Calculated properties

crystal; space group; theory; remark; result
VMoGaC; P-6m2; r2SCAN; -; "450 nm reflectance 52 %; 550 nm reflectance 47 %; 633 nm reflectance 43 %; 650 nm reflectance 42 %"
PdBi; P2_1/c; r2SCAN; -; "⟨V_Bader⟩(Pd) 18.9 Å^3; ⟨V_Bader⟩(Bi) 24.0 Å^3"
Mn3FeAsP3; Pm; r2SCAN; -; resistivity × MFP, worst axis 63.0 ×10⁻¹⁶ Ω m²
SrHfSb2; R-3m; r²SCAN+rVV10; -; resistivity × MFP, worst axis 78.0 ×10⁻¹⁶ Ω m²
Ca2Pt6Si; C2/m; r2SCAN; -; mean atomic volume 17.6 A^3/atom
Sr2Pd4SnGe3; P-4m2; r2SCAN; -; electronic density of states at the Fermi level N(EF) 0.45 per eV per atom
Cs2AgNbSe4; Fddd; r²SCAN+rVV10; -; electron effective mass 3.30 m0
Ge2TeI2; R-3m; r²SCAN+rVV10 shifted to the HSE06 gap; -; "n∞ 3.81; high-frequency dielectric constant ε∞ 14.5; real refractive index (589 nm) 5.10; static electronic birefringence 0.333; birefringence at a wavelength of 589 nm 0.743; direct absorption edge (α = 1 μm⁻¹) 1.65 eV"
Ba3PuO6; P21/c; r²SCAN+U; -; "first-neighbor distance r(Pu–O) 2.05 angstrom; first-neighbor distance r(Ba–O) 2.61 angstrom"
Ca2InBiAs; P2_1/m; r²SCAN+rVV10; -; ΔEf -0.92 eV/atom
CsLi2BS3; Pnma; r²SCAN+SOC; -; r2SCAN gap with SOC 3.52 eV
KMgAsSe3; P2_1/m; r²SCAN+rVV10; -; "effective mass of electrons along the crystallographic b axis 0.12 m0; conduction-band effective mass at 3° from the a axis 0.70 m0; electron effective mass in a direction tilted 3 degrees from the perpendicular to the ab plane 5.5 m0"
Ba2AgInO4; P4/mmm; r²SCAN+SOC; -; "magnitude of the valence-band spin splitting 0.00 meV; spin-splitting coefficient αVB 0.00 eV Å; spin splitting of the conduction band 0.00 meV; spin-splitting parameter α of the conduction band 0.00 eV Å"
CsTl2NbSe4; I222; r²SCAN+rVV10; -; calculated Eg 0.06 eV
Pd2Si (dipalladium silicide); P-62m; r2SCAN; -; "average Bader charge of Pd -0.39 e; average Bader charge of Si 0.77 e"
Ca8Pt2Ga; C2/m; r2SCAN; elastically unstable; D_calc 3.91 g/cm^3